Calculated properties

Task: estimate the transition-state theory on r2SCAN+rVV10 result for the reaction Si-O + CH3OH → Si-OCH3 + H-O of one molecule with one Si-O bond in HfSiO4 in the amorphous state (scission of one typical 1.66 Å bond, first shell of attacked Si: 4 O, of departing O: 1 Si + 2 Hf, O-centered angles involving this bond 100° and 101°) (remark: not checked against measurements; a learned potential made the glass; other bonds change too; the search is unsure in glasses with a metal; the highest of 2 saddles; includes the molecule's move from another atom, where it may react more easily; a higher saddle may lie on the way; no tunnelling or back reaction).
Answer: base-10 logarithm of the unimolecular rate constant in s⁻¹ for reaction of the pre-reactive complex at 400 °C -2.2 and base-10 logarithm of the unimolecular rate constant in s⁻¹ for reaction of the pre-reactive complex at 900 °C 4.3

Task: estimate the r2SCAN+rVV10 + harmonic transition-state theory on rescaled rev-vdW-DF2 geometries and vibrations result for near-surface diffusion of N deeper into Ni/Si-terminated NiSi(010) (b<a<c, 1.7 N/nm², from the preferred site on the surface down to the preferred site no deeper than 2.15 Å) (remark: not checked against measurements; a whole plane shifted sideways, so it may depend on the slab's size).
Answer: log₁₀ rate constant (s⁻¹) at 200 °C -12.5, log₁₀ rate constant (s⁻¹) at 300 °C -8.0 and log₁₀ rate constant (s⁻¹) at 400 °C -4.9

Task: estimate the transition-state theory on r2SCAN+rVV10 result for the reaction Si-CH3 + HBr → Si-Br + CH4 of one molecule with one Si-CH3 bond in organosilicate glass (SiCOH) with CH3/Si = 1/3 (Si30C10O55H30 model) (one representative site, d(Si–C) = 1.83 Å, attacked Si bound to 3 O + 1 C, leaving C to 3 H + 1 Si, ∠Si–C–X = 110°, 111°, 111°) (remark: not checked against measurements; the glass is a bond-switching model; may be several orders of magnitude too high; no tunnelling or back reaction).
Answer: base-10 logarithm of the unimolecular rate constant in s⁻¹ for reaction of the pre-reactive complex at 25 °C -19.3 and lg r at 25 °C (reaction frequency r per bond in s⁻¹, gas uptake equilibrated at 1 bar) -24.9

Task: estimate the r2SCAN+rVV10 + harmonic transition-state theory on rescaled rev-vdW-DF2 geometries and vibrations result for outward B diffusion at the Si/Ti-terminated (131) facet of C54-TiSi2 (Miller indices for a < b < c, boron at 1.4 atoms/nm², subsurface-to-surface, from the lowest-energy site 0–2.15 Å deep to the lowest-energy surface site) (remark: not checked against measurements; the saddle leads to a state with a displaced host atom).
Answer: log₁₀ rate constant (s⁻¹) at 200 °C 4.1, log₁₀ rate constant (s⁻¹) at 300 °C 5.7 and log₁₀ rate constant (s⁻¹) at 400 °C 6.8

Q: What does r2SCAN+rVV10 + harmonic transition-state theory on rescaled rev-vdW-DF2 geometries and vibrations give for outward S diffusion at TaSi2(10-12) (Si-terminated) (areal density 1.0 S atoms/nm², from the strongest binding site no more than 2.15 Å below the surface to the strongest one on it) (remark: not checked against measurements; a host atom moved far off its site; metastable, as a structure with a displaced host atom lies over 1 eV lower; a lower route may have been missed)?
A: The log₁₀ rate constant (s⁻¹) at 200 °C is 6.0, the log₁₀ rate constant (s⁻¹) at 300 °C is 7.2 and the log₁₀ rate constant (s⁻¹) at 400 °C is 8.1.

Task: estimate the r2SCAN+rVV10 + harmonic transition-state theory on rescaled rev-vdW-DF2 geometries and vibrations result for outward diffusion of S at the Ta(110) surface (1.6 S atoms/nm², from its most stable site 2.15 to 4.3 Å deep to that up to 2.15 Å deep) (remark: not checked against measurements; the saddle leads to a state with a displaced host atom).
Answer: log₁₀ rate constant (s⁻¹) at 200 °C -4.9, log₁₀ rate constant (s⁻¹) at 300 °C -1.7 and log₁₀ rate constant (s⁻¹) at 400 °C 0.5

Q: What does r2SCAN+rVV10 + harmonic transition-state theory on rescaled rev-vdW-DF2 geometries and vibrations give for O out-diffusion at the Ru(10-11) surface (O adlayer at 10.6 at./nm² (7 at./cell), only the most weakly held atom starting below the surface, from its energetically preferred site within a depth of 2.15 Å to its preferred surface site) (remark: not checked against measurements; a host atom moved far off its site)?
A: The log₁₀ rate constant (s⁻¹) at 200 °C is 9.1, the log₁₀ rate constant (s⁻¹) at 300 °C is 9.8 and the log₁₀ rate constant (s⁻¹) at 400 °C is 10.3.

Q: What does transition-state theory on r2SCAN+rVV10 give for the reaction Ge-S + HCl → Ge-Cl + H-S of one molecule with one Ge-S bond in GeS2 in the amorphous state (single typical site: bond length 2.22 Å, Ge under attack with 4 S neighbors, departing S with 2 Ge neighbors and a bond angle of 106°) (remark: not checked against measurements; a learned potential made the glass; may be several orders of magnitude too high; no tunnelling or back reaction)?
A: The base-10 logarithm of the unimolecular rate constant in s⁻¹ for reaction of the pre-reactive complex at 25 °C is -7.1 and the lg r at 25 °C (reaction frequency r per bond in s⁻¹, gas uptake equilibrated at 1 bar) is -8.6.

Task: estimate the BEEF-vdW + harmonic transition-state theory on rescaled rev-vdW-DF2 geometries and vibrations result for outward O diffusion at TiSi(210) (Si/Ti termination) (axes b < c < a, the most weakly bound atom of an adsorbed layer of 5.1 O atoms/nm² (5 per cell), with the others left on the surface, from its most stable site up to 2.15 Å deep to that on the surface) (remark: not checked against measurements; the saddle leads to a state with a displaced host atom).
Answer: log₁₀ rate constant (s⁻¹) at 200 °C 7.8, log₁₀ rate constant (s⁻¹) at 300 °C 8.7 and log₁₀ rate constant (s⁻¹) at 400 °C 9.3

Q: What does rev-vdW-DF2 + harmonic transition-state theory give for near-surface diffusion of atomic P into the Mo(111) slab (1.9 P·nm⁻², most stable surface site → most stable 2.15–4.3 Å subsurface site) (remark: not checked against measurements; run without spin, though it may be magnetic; the saddle leads to a state with a displaced host atom)?
A: The log₁₀ rate constant (s⁻¹) at 200 °C is -49.7, the log₁₀ rate constant (s⁻¹) at 300 °C is -38.9 and the log₁₀ rate constant (s⁻¹) at 400 °C is -31.4.

Task: estimate the rev-vdW-DF2 + harmonic transition-state theory result for S penetration into stepped Ir(211) (1.4 S/nm², most stable surface site → most stable subsurface site within the top 2.15 Å) (remark: not checked against measurements; the saddle leads to a state with a displaced host atom).
Answer: log₁₀ rate constant (s⁻¹) at 200 °C -31.7, log₁₀ rate constant (s⁻¹) at 300 °C -23.9 and log₁₀ rate constant (s⁻¹) at 400 °C -18.5

Q: What does RPBE + harmonic transition-state theory on rescaled rev-vdW-DF2 geometries and vibrations give for outward diffusion of O at the Si/Ti-terminated Ti5Si3(0001) surface (the most weakly bound atom of an adsorbed layer of 4.2 O atoms/nm² (2 per cell), with the others left on the surface, from its most stable site 2.15 to 4.3 Å deep to that up to 2.15 Å deep) (remark: not checked against measurements; run without spin, though it may be magnetic)?
A: The log₁₀ rate constant (s⁻¹) at 200 °C is -16.0, the log₁₀ rate constant (s⁻¹) at 300 °C is -11.0 and the log₁₀ rate constant (s⁻¹) at 400 °C is -7.4.

Task: estimate the RPBE + harmonic transition-state theory on rescaled rev-vdW-DF2 geometries and vibrations result for outward S diffusion at IrSi(011) (Si-terminated) (axis convention b < a < c, θ(S) = 1.3 nm⁻², hop from the preferred site 0–2.15 Å deep to the preferred adsorption site) (remark: not checked against measurements; metastable, as a structure with a displaced host atom lies over 1 eV lower; a whole plane shifted sideways, so it may depend on the slab's size; a lower route may have been missed; the saddle leads to a state with a displaced host atom).
Answer: log₁₀ rate constant (s⁻¹) at 200 °C 8.2, log₁₀ rate constant (s⁻¹) at 300 °C 9.1 and log₁₀ rate constant (s⁻¹) at 400 °C 9.7

Q: What does transition-state theory on r2SCAN+rVV10 give for the reaction W-O + HCl → W-Cl + H-O of one molecule with one W-O bond in WO3 in the amorphous state (single typical site: bond length 1.93 Å, W under attack with 6 O neighbors, departing O with 2 W neighbors and a bond angle of 109°) (remark: not checked against measurements; a learned potential made the glass; its cells are open ones, with large voids; the search is unsure in glasses with a metal; the attacked bond doesn't fully break; no tunnelling or back reaction)?
A: The base-10 logarithm of the unimolecular rate constant in s⁻¹ for reaction of the pre-reactive complex at 400 °C is 4.4, the lg r at 400 °C (reaction frequency r per bond in s⁻¹, gas uptake equilibrated at 1 bar) is 1.3, the base-10 logarithm of the unimolecular rate constant in s⁻¹ for reaction of the pre-reactive complex at 900 °C is 7.4 and the lg r at 900 °C (reaction frequency r per bond in s⁻¹, gas uptake equilibrated at 1 bar) is 3.2.

Task: estimate the transition-state theory on r2SCAN+rVV10 result for the reaction Si-N + HCl → Si-Cl + H-N of one molecule with one Si-N bond in amorphous Hf2Si2O5N2 (at one 1.7 Å bond picked for a low transition state, with the attacked Si bonded to 3 O and 1 N, and the leaving N to 2 Si and 2 Hf at angles of 88°, 121° and 142° to the bond) (remark: not checked against measurements; a learned potential made the glass; may be several orders of magnitude too high; the search is unsure in glasses with a metal; the highest of 2 saddles; includes the molecule's move from another atom, where it may react more easily; the attacked bond doesn't fully break; no tunnelling or back reaction).
Answer: base-10 logarithm of the unimolecular rate constant in s⁻¹ for reaction of the pre-reactive complex at 25 °C 4.0

Task: estimate the transition-state theory on r2SCAN+rVV10 result for the reaction Si-O + HCl → Si-Cl + H-O of one molecule with one Si-O bond in borophosphosilicate glass (Si28B6P4O75, B:P:Si = 3:2:14) (attack on the Si of an SiO4 unit at one 1.61 Å bond chosen for a low saddle point, leaving O shared by 2 Si with a bridging angle of 140°) (remark: not checked against measurements; the glass is a bond-switching model; may be several orders of magnitude too high; the highest of 2 saddles; the attacked bond doesn't fully break; no tunnelling or back reaction).
Answer: base-10 logarithm of the unimolecular rate constant in s⁻¹ for reaction of the pre-reactive complex at 25 °C -5.0 and lg r at 25 °C (reaction frequency r per bond in s⁻¹, gas uptake equilibrated at 1 bar) -13.1